When InGaZnO4 (R3m) with Al on 25% of the Zn sites (3.1×10²¹ cm⁻³) (crystal with Ga and Zn in separate layers, periodic array of neutral dopants, at the undoped r2SCAN lattice, no spin-orbit coupling) is calculated with r²SCAN (remark: not checked against measurements), the shift of the conduction band edge on doping (aligned at the host's cores) is -0.097 eV, the spectral weight kept by the conduction band edge is 99 % and the share of the conduction band edge on Al is 1.5 %. We ran CCSD(T)//ωB97X-D3(BJ) on the gas-phase DEA channel Hf(SH)4 + e⁻ → Hf(SH)3⁻ (rearranged) + SH (remark: not checked against measurements) and found that its thermochemical threshold energy at 0 K is 0.48 eV. We ran HSE06 on the v_Ga-v_P complex in zinc-blende gallium phosphide in F-43m (charge -3, spin 1/2, about Cs symmetry, nucleus: Ga with 4 P at 2.35 to 2.37 Å, 3.95 Å from the atom with the most spin, mean of 2 alike) (remark: the isotropic part lacks core polarization) and found that its isotropic ⁶⁹Ga hyperfine coupling a is 146 MHz and its axial ⁶⁹Ga hyperfine coupling b (A∥ = a + 2b) is 5.55 MHz. We ran rev-vdW-DF2//r²SCAN+rVV10 on the reaction HCl(g) → HCl(surface, split or whole) on HCl/β-Ga2O3(010) (reconstructed, initially bare, HCl coverage 7.3 nm⁻²) (1.37 nm² cell) (remark: not checked against measurements; a rebuilt layer, which a real surface needn't reach) and found that its mean reaction energy (from zero up to this coverage) is -1.70 eV and its mean reaction energy (from 5.1 per nm² up to this coverage) is -1.16 eV.